{"formula": "Cl4 F4 K1 Rb3", "sg": "No. 38", "xc": "rev-vdW-DF2", "computed smallest direct gap [eV]": 3.126}
{"formula": "titanium niobium tungsten nitride (Ti2NbWN2)", "sg": "No. 99", "xc": "TM", "formation energy [eV/atom]": -0.6}
{"formula": "magnesium hafnium nitride (MgHf3N4)", "sg": "No. 221", "xc": "r2SCAN", "formation energy [eV/atom]": -1.8}
{"formula": "CaMg7SeSTe6", "sg": "Pm", "xc": "PBEsol", "mean electronic relative permittivity": 5.308, "long-wavelength refractive index (mean over directions)": 2.304}
{"formula": "Sr2Fe2OS2Cl2", "sg": "I4/mmm", "case": "-2% uniaxial strain along [001]", "xc": "r2SCAN", "lattice constant a [Å]": 4.251, "lattice constant c [Å]": 19.03, "density [g/cm³]": 4.230, "mean distance to the nearest neighbour [Å]": 2.565, "shortest distance from S to its first shell of neighbours [Å]": 2.661, "longest distance from S to its first shell of neighbours [Å]": 2.661}
{"formula": "barium strontium gold phosphide (BaSrAu2P2)", "sg": "No. 44", "xc": "LDA", "formation energy [eV/atom]": -1.0}
{"formula": "Al1 Ge3 Sr2", "sg": "No. 187", "xc": "PBEsol", "formation energy [eV/atom]": -0.5}
{"formula": "cadmium iron silicide (Cd2Fe3Si)", "sg": "No. 166", "xc": "HSE12s", "density of states within about 0.2 eV of the Fermi level [states/eV per atom]": 0.240, "spin polarisation near the Fermi level [%]": -7.06, "largest spin moment on one atom [μB]": 3.161}
{"formula": "RhCu", "sg": "P4/nmm", "xc": "r2SCAN", "computed band gap [eV]": 0.0}
{"formula": "Mn-In-Ga compound Mn2InGa2", "sg": "No. 65", "xc": "PBEsol", "remark": "not the ground state", "density of states within about 0.2 eV of the Fermi level [states/eV per atom]": 0.677, "spin polarisation near the Fermi level [%]": -33.59, "shear modulus (Hill average) [GPa]": 34.31, "Young's modulus (Hill average) [GPa]": 90.61, "largest spin moment on one atom [μB]": 2.872, "Poisson's ratio (Hill average)": 0.320}
{"formula": "chalcopyrite GaAlAs2", "sg": "I-42d", "xc": "PBEsol", "volume [Å³/atom]": 23}
{"formula": "NiRhAl2", "sg": "I-4m2", "xc": "HSEsol", "lowest optical phonon at the zone centre (negative if imaginary) [cm⁻¹]": 134.4}
{"formula": "Sc-Ru-Cd compound Sc2RuCd2", "sg": "No. 139", "xc": "r2SCAN", "computed band gap [eV]": 0.0}
{"formula": "AgSn2Te3", "sg": "Immm", "case": "+3% uniaxial strain along [010], other dimensions held", "xc": "PET-MAD-S 1.6 (machine-learned potential)", "lowest optical phonon at the zone centre (negative if imaginary) [cm⁻¹]": -45.53}
{"formula": "Au-Zn compound Au2Zn", "sg": "No. 12", "xc": "r2SCAN", "volume [Å³/atom]": 16}
{"formula": "As1 La2 N2 Ni4 P1", "sg": "No. 38", "xc": "r2SCAN", "density [g/cm³]": 7.593, "mean distance to the nearest neighbour [Å]": 2.165, "lattice constant a [Å]": 6.848, "lattice constant b [Å]": 3.668, "lattice constant c [Å]": 11.26, "mean distance from As to its 6 nearest neighbours [Å]": 2.409}